Calculated properties

1. SnSi5 (I-4m2), (100) facet, 4.0 Å film, hydrogen-capped: PBEsol CBM depth below vacuum 3.29 eV
2. ZrSn3S8 (R-3m), Se-on-S substitution (SeS) (next to 3 Sn), 1 in 16: PBE (remark: doubtful: it includes the strain energy of another functional's geometry) ΔE_sub 0.06 eV
3. HfTiNbN3 (I4mm), neutral Nb-on-Ti antisite defect (NbTi), 30-atom cell: PBEsol density of states N(E) averaged over approximately EF ± 0.4 eV 0.352 states/eV per atom
4. Si4C3Ge (Amm2), Ga substituting for Si (next to 4 C), 1 in 16: PBEsol ΔE_sub -0.47 eV
5. rock-salt AgCl (Fm-3m), (110) facet, 21.2 Å film: PBE CBM depth below vacuum 4.52 eV [experiment: AgCl (Fm-3m): electron affinity = 3 eV]
6. ordered ZnSe0.5Te0.5 (P3m1), (11-20) facet, 10.3 Å film: LDA ionization energy 5.57 eV
7. InGa4AlN6 (P3m1), neutral interstitial Ga (Ga_{i}), 36-atom cell: PBE0@PBE (remark: doubtful) calculated largest energy gap near the Fermi level 1.372 eV
8. ordered InTe0.5Se0.25S0.25 (Pm), 2D sheet, 2 layers: MACE-MPA-0+D3(BJ) (machine-learned potential) cleaving energy 0.28 J/m²
9. ordered Hf0.5Ti0.5Si (P21/m), (110) facet, 9.0 Å film: PW91 E_vac − EF 3.09 eV
10. ordered ZnSn0.5Ge0.5O3 (R3): PBE+D3 (remark: doubtful: it includes the strain energy of another functional's geometry) enthalpy of formation -1.57 eV/atom
11. SrPbHfTiO6 (Pmmm): r2SCAN+rVV10 enthalpy of formation -3.13 eV/atom
12. ordered HfSSe0.5Te0.5 (P3m1), Y-on-Hf substitution (YHf) (6-fold site), 1 in 8: r2SCAN+D3(BJ) a 3.763 Å, lattice constant c 12.34 Å, mean distance between the dopant and its 6 nearest neighbours 2.741 Å, relative change in volume per atom 0.544 %
13. TaSe4 (P4/mcc): PW91 calculated Eg 0.00 eV
14. LiAgSe (P21): PBEsol compression modulus 48 GPa
15. GeSi2C2Sn (P3m1), neutral C-on-Ge antisite, 24-atom cell: PBE (remark: doubtful) density of states N(E) averaged over approximately EF ± 0.4 eV 0.133 states/eV per atom
16. CoAuSe4 (P21/c), (010) surface, 6.0 Å film: PBE E_vac − EF 5.09 eV
17. ordered Ta0.5Nb0.5C (P-6m2), (11-20) facet, 3.7 Å film: PBE (remark: doubtful: it includes the strain energy of another functional's geometry) specific surface energy 2.12 J/m²
18. gamma-CuI (F-43m): PBEsol a 5.943 Å, mass per unit volume 6.027 g/cm^3, average nearest-neighbor distance 2.573 Å, average distance between Cu and its 4 nearest neighbours 2.573 Å [experiment: a = 6.051 Å (marshite, sphalerite type, 299 K, X-ray diffraction), density = 5.62 g/cm³ (marshite, 298 K)]
19. marcasite FeS2, Co-on-Fe substitution (CoFe), 1 in 8: LDA (remark: doubtful) total spin magnetic moment of the cell 0.183 Bohr magnetons, largest local spin magnetic moment μ_spin 0.085 Bohr magnetons
20. BaMn2P2 (I4/mmm), (101) facet, 10.8 Å film: r2SCAN density of states N(E) averaged over approximately EF ± 0.2 eV 0.491 states/eV per atom, spin polarization around the Fermi energy -7.64 %, largest local spin magnetic moment μ_spin 3.024 Bohr magnetons
21. Heusler Co2FeGe, (110) facet, 8.0 Å film: PBEsol E_vac − EF 4.82 eV
22. ordered Cd0.8Zn0.2Se (I-4m2), P-on-Se substitution (PSe) (site 1 of 3), 10% P: r2SCAN a 4.192 Å, lattice constant c 30.95 Å, mean distance between the dopant and its 4 nearest neighbours 2.520 Å, relative change in volume per atom -1.407 %
23. Ga2NP (P-4m2), S-on-N substitution (SN), 1 in 8: LDA ΔE_sub -0.74 eV
24. ordered InSb0.25As0.5P0.25 (P-42m): LDA V/N 28.4 Å3/atom
25. ordered Ge0.125Si0.875 (Pm), Ga-on-Ge substitution (GaGe) (site 2 of 2), 1 in 4: PET-OMat-S (machine-learned potential) ΔE_sub 0.40 eV
26. IrPtGe2 (Pmc21), (010) surface, 18.8 Å film: PBEsol (remark: doubtful: it includes the strain energy of another functional's geometry) specific surface energy 1.95 J/m²
27. ordered In0.5Al0.5P0.5As0.5 (R3m), (11-20) facet, 8.1 Å film: PBE (remark: doubtful: it includes the strain energy of another functional's geometry) specific surface energy 0.54 J/m²
28. BN (Cmc21), O-on-N substitution (ON), under +1.6% of biaxial strain in the (11-20) plane, 1 in 16: TPSS calculated largest energy gap near the Fermi level 3.818 eV, calculated E_gap (HOMO-LUMO) 0.438 eV [experiment: undoped BN (hexagonal (h-BN), P63/mmc): band gap = 5.8 eV (reflection)]
29. ordered Cd0.5Zn0.5Te (P3m1): SevenNet-0+D3(BJ) (machine-learned potential) V/N 31.3 Å3/atom
30. 211 MAX phase Zr2CAl, (10-10) facet, 11.4 Å film: PBEsol E_vac − EF 3.76 eV
31. ordered Sn0.375Si0.125Ge0.5 (P-43m), Sb-on-Si substitution (SbSi), 1 in 4: BLYP (remark: doubtful) density of states N(E) averaged over approximately EF ± 0.4 eV 0.132 states/eV per atom
32. GaAlNP (R3m): MACE-MPA-0 (machine-learned potential) compression modulus 88 GPa